According to HSE06, the (101) surface of stannite Cu2HgGeS4 (space group I-42m) (ending in half a plane of Hg over S, from the bulk band edges) has an E_vac − E_CBM of 4.44 eV.
According to HSE06, a selenium-on-arsenic antisite (Se_{As}) in monoclinic As2Se3 (site 4e at 0.37 0.2 0.76) has a ZPL (e⁻ capture at q = 0) of 1.06 eV, a reorganization energy for electron capture by the q = 0 defect of 0.55 eV, an average phonon energy for electron capture in charge state 0 of 20 meV, a lower bound on the HR factor for electron capture at charge 0 of 28.0, a configuration-coordinate crossing-point barrier for electron capture by the 0 charge state of 0.12 eV and an E_em (radiative e⁻ capture, initial charge 0) of 0.52 eV.
According to r2SCAN+rVV10 with HSE06 band edges, P vacancy in AgP15 (space group P-1) (site 2i at 0.37 0.55 0.63, in the growth that favours it most) (remark: further charges may be stable) has a formation energy in the +1 charge state with the Fermi level at the valence band maximum of 0.79 eV, a formation energy in the 0 charge state with the Fermi level at the valence band maximum of 1.75 eV and a formation energy in the -1 charge state with the Fermi level at the valence band maximum of 2.69 eV.
At the r2SCAN with HSE06 band edges level, silicon at the gallium position (Si_{Ga}) in Bi3Ga5O12 (space group Ia-3d, no. 230) (site 24d at 0.38 0 0.25, in the growth that favours it most) (remark: further charges may be stable) shows a formation energy ΔE_f with the Fermi level at the center of the bandgap of 0.84 eV.
According to r2SCAN+rVV10, GaSnON (space group Pca21) has a formation energy per atom of -1.01 eV per atom.
According to r2SCAN+rVV10, the (100) surface of LiBH4·H2O (space group P21/c) (ending in H over H and H, from the bulk band edges) has an E_vac − E_CBM of 0.49 eV.
At the HSE06 level, the (10-10) BaZnO2 surface (space group P3121, no. 152) (O-terminated, with BaZn beneath, from the bulk band edges) shows an E_vac − E_CBM of 1.26 eV.
According to r²SCAN, a randomly substituted solid solution of CuB0.25Al0.75Se2 (space group I-42d, no. 122) has an atomic volume of 20.4 Å³ per atom.
According to HSE06, Ga on Si's site next to In on Si's site in diamond cubic Si (space group Fd-3m) has a (0/−) defect level above the top of the valence band of 0.65 eV, a (0/−) defect level below the bottom of the conduction band of 0.49 eV, a (−/2−) defect level above the top of the valence band of 1.09 eV and a (−/2−) defect level below the bottom of the conduction band of 0.05 eV.
According to r²SCAN, the (001) surface of La5Co2 (space group C2/c) (ending in Co over La) has an outward shift δz of outer Co atoms with respect to mid-slab of -0.26 Å.
According to HSE06, the carbon–beryllium complex (C_{N}–Be_{Al}) in AlN has a magnetic moment (q = 0) of 0 Bohr magnetons, a magnetic moment (q = -1) of 1 Bohr magnetons and a magnetic moment (q = -2) of 0 Bohr magnetons.
According to r2SCAN+rVV10, the (001) In5Bi2Te surface (space group Cm, no. 8) (terminated by 2 Bi, with In beneath and, on the other side, In-terminated, with Te beneath) has an average surface energy of the two slab faces of 0.41 J/m² and an average isotropic surface stress (positive = tensile) of 0.7 N/m.